DFT results

- K2NaInAs2 (space group C2/c), neutral K on the In site, periodic cell with 24 atoms: HSE theoretical largest Eg near the Fermi energy 0.780 eV, theoretical energy separation between the highest filled and lowest empty states 0.000 eV, maximum local spin moment 0.300 μB
- Sr2AgCuBiAs (space group Cm): GGA-PBEsol volume per atom 25.6 Å³/atom
- Ga6AlP5As2 (space group Cm), neutral vacancy on the P sublattice (site 5 of 5), vs. pure elements, 42 atoms/cell: HSE defect formation enthalpy ΔHf 4.35 eV
- RbAg3CdC6N6 (space group P312), neutral vacancy on the N sublattice, periodic cell with 34 atoms: DD-RSH-CAM theoretical energy separation between the highest filled and lowest empty states 3.659 eV, total spin magnetic moment of the cell 1 μB, maximum local spin moment 0.616 μB
- Zr3Ti3NbN7 (space group R3m), Hf on the Zr site (site 2 of 3), 16.7% Hf-doped: GGA-PBEsol DOS near EF (about ±0.4 eV) 0.387 states/eV per atom
- Au2Al (space group Fm-3m), (110) facet, 12.7 Å thick film: HSE (remark: doubtful: it includes the strain energy of another functional's geometry) surface energy per unit area 0.88 J/m^2
- LaAu5Ga2Sn (space group P4/mmm), neutral vacancy on the Au sublattice (8-fold site), periodic cell with 36 atoms: HSE DOS near EF (about ±0.4 eV) 0.334 states/eV per atom
- ZrNH (space group F-43m), (110) surface, 7.0 Å film: HSE ionisation energy 4.85 eV
- zirconium(IV) telluride (space group C2/m): LDA DOS near EF (about ±0.4 eV) 0.357 states/eV per atom, Voigt–Reuss–Hill shear modulus 37.27 GPa, E_VRH 95.55 GPa, polycrystalline Poisson's ratio ν (Hill average) 0.282, polycrystalline longitudinal elastic wave velocity vl 4.047 km/s, transverse sound velocity vt of the polycrystalline aggregate 2.231 km/s
- LaSnSe (space group P4/nmm), neutral La vacancy, 24-atom cell: r²SCAN DOS near EF (about ±0.4 eV) 0.482 states/eV per atom
- Sc3C2 (space group P-3m1), neutral C vacancy, 35-atom cell: r2SCAN+D3(BJ) DOS near EF (about ±0.4 eV) 0.424 states/eV per atom
- HfTa2Nb3C6 (space group P3m1), neutral vacancy on the Ta sublattice (site 1 of 2), periodic cell with 48 atoms: r²SCAN DOS near EF (about ±0.4 eV) 0.287 states/eV per atom